AlZn<sub>2</sub>Pt<sub>5</sub> in Pbam, No. 55, Pt-site Au (Au<sub>Pt</sub>) (next to 1 Al, 7 Pt and 4 Zn), 1/20 substitution by SCAN+rVV10 → density of states within about 0.4 eV of the Fermi level 0.332 states/eV per atom